Computed values

[PBEsol] hexagonal Co₃VZr₂ (101̄0) surface (P6₃/mmc), 8.7 Å film: E_vac − EF = 3.71 eV